Simulation summary

HSE06-D3(BJ)//r²SCAN+rVV10 gives the etch step (*O)2SiF2 + HCl(g) → (*O)SiClF2 + *OH (HCl breaking the Si-O back bond) on hydroxylated low-quartz SiO$_{2}$(0001) with 9.7 geminal Si-OH per nm² (1.44 nm² supercell) (remark: not checked against measurements) a ΔE$_{ads}$ before reaction (negative if bound) of -0.52 eV, a reaction energy ΔE$_{r}$ from the isolated reactants to the product of 0.71 eV and a product energy relative to the isolated reactants, at the most favourable site found of 0.21 eV.
r²SCAN+rVV10 gives the etch step HCl(g) → Cl (on 1 Ga) + H (on 1 As) (HCl splitting its H-Cl bond, starting over Ga and As) on unpassivated GaAs(110) surface (cell area 1.35 nm²) (remark: not checked against measurements) a ΔE$_{ads}$ prior to reaction (< 0 when bound) of -0.33 eV and an energy of the product state with respect to the non-interacting reactants of -1.30 eV.
RPBE//r²SCAN+rVV10 gives the etch step (*Si)SiF3 + HCl(g) → *SiH + SiClF3(g) (HCl breaking the last Si-Si back bond; once the site has reacted with 2 HF) on Si(100)-(2×1), with one H on each dimer atom (1.18 nm² cell) (remark: not checked against measurements) a ΔE$_{ads}$ before reaction (negative if bound) of 0.03 eV and a most favorable ΔE$_{r}$ among the sites examined, with reactants and products both at infinite separation of -1.34 eV.
rev-vdW-DF2//r²SCAN+rVV10 predicts that the etch step (*Ge)2(*SiH)GeH + Cl2(g) → (*Ge)2GeHCl + *SiHCl (Cl2 breaking the Ge-Si dimer bond) on Si$_{0.5}$Ge$_{0.5}$(100)(2×1) with one H per dimer atom (1.22 nm² supercell) (remark: not checked against measurements; one random arrangement of the alloy) has a ΔE$_{ads}$ before reaction (negative if bound) of -0.26 eV and a reaction energy ΔE$_{r}$ from the isolated reactants to the product of -3.03 eV.
r²SCAN+rVV10 predicts that the etch step (*Ge)SiHF2 + HCl(g) → *GeH + SiHClF2(g) (HCl breaking the last Si-Ge back bond) on Ge(111), with one H on each top Ge atom (1.25 nm² cell) (remark: not checked against measurements) has a ΔE$_{ads}$ prior to reaction (< 0 when bound) of -0.19 eV, a reaction energy from separated reactants to separated products of -0.74 eV, a ΔE (separated reactants → adsorbed products) of -0.92 eV and a desorption energy of the gas-phase product of 0.18 eV.
ωB97M-V//r²SCAN+rVV10 gives the ligand transfer F* + Al(CH3)3 → CH3* + AlF(CH3)2, which hands CH3 to a top Zr atom (originally bonded to 6 F) on β-ZrF4(100) (1.54 nm² cell) (remark: not checked against measurements) a ΔE$_{ads}$ before reaction (negative if bound) of -1.33 eV, a reaction energy from the separated reactants to the separated products of 0.24 eV, a ΔE$_{rxn}$ (separated reactants → adsorbed products, before desorption) of -1.67 eV and an E$_{des}$ of the gaseous product of 1.92 eV.
RPBE//r²SCAN+rVV10 gives the ligand transfer F* + AlCl(CH3)2 → CH3* + AlFCl(CH3), which hands CH3 to a top Al atom (originally bonded to 2 O and 2 F) on fluorinated α-Al$_{2}$O$_{3}$(0001) with 10.2×10¹⁴ F/cm² (1.37 nm² supercell) (remark: not checked against measurements; the starting site has a lower form) a ΔE$_{ads}$ before reaction (negative if bound) of -0.67 eV, a reaction energy from the separated reactants to the separated products of -0.23 eV, a ΔE$_{rxn}$ (separated reactants → adsorbed products, before desorption) of -0.23 eV and an E$_{des}$ of the gaseous product of 0.00 eV.
ωB97M-V//r²SCAN+rVV10 gives the etch step (*N)Si(OH)3 + H2O(g) → *NH + Si(OH)4(g) (H2O breaking the last Si-N back bond; once the site has reacted with 2 H2O) on β-Si$_{3}$N$_{4}$ (0001) slab with 6.0 surface NH$_{2}$ and 6.0 surface NH per square nanometer (1.50 nm² supercell) (remark: not checked against measurements) a ΔE$_{ads}$ before reaction (negative if bound) of -0.54 eV, a reaction energy from the separated reactants to the separated products of -0.06 eV, a ΔE$_{rxn}$ (separated reactants → adsorbed products, before desorption) of -1.25 eV and an E$_{des}$ of the gaseous product of 1.19 eV.
rev-vdW-DF2//r²SCAN+rVV10 predicts that the ligand transfer O* + Hacac → O-H* + acac*, which hands acac to a top Cu atom (originally bonded to 1 O) on bare (111) facet of Cu$_{2}$O (1.24 nm² supercell) (remark: not checked against measurements) has a ΔE$_{ads}$ before reaction (negative if bound) of -1.25 eV and a reaction energy ΔE$_{r}$ from the isolated reactants to the product of -1.17 eV.
RPBE//r²SCAN+rVV10 predicts that the reaction SiH2Cl2(g) → SiH2Cl* + Cl* (dissociative adsorption; SiH2Cl goes to the P atom and Cl to the Si atom) at the two atoms of one dimer (bare Si and bare P) on otherwise hydrogen-covered silicon (001)-(2×1) surface (2.36 nm² supercell) (remark: not checked against measurements) has an adsorption energy of the reactant before it reacts (negative values mean binding) of 0.20 eV and an overall reaction energy, from the separated reactants to the product of 0.10 eV.
r²SCAN+rVV10 gives the reaction SiH4(g) → SiH3* + H* (dissociative adsorption) at two neighbouring atoms of a step's edge (bare Si and bare Si) on otherwise hydrogen-terminated 4H-SiC(000$\bar{1}$) surface with steps one bilayer high (2.62 nm² supercell) (remark: not checked against measurements; a structure isn't fully relaxed; its electronic state is in doubt) an adsorption energy of the reactant before it reacts (negative values mean binding) of -0.25 eV and an overall reaction energy, from the separated reactants to the product of -2.93 eV.
rev-vdW-DF2//r²SCAN+rVV10 predicts that the ligand transfer F* + AlCl(CH3)2 → CH3* + AlFCl(CH3), which hands CH3 to a top Al atom (originally bonded to 5 F) on amorphous AlF3 (1.39 nm² cell) (remark: not checked against measurements; one site of one small amorphous model) has a ΔE$_{ads}$ before reaction (negative if bound) of -1.84 eV, a reaction energy from the separated reactants to the separated products of -0.12 eV, a ΔE$_{rxn}$ (separated reactants → adsorbed products, before desorption) of -1.64 eV and an E$_{des}$ of the gaseous product of 1.52 eV.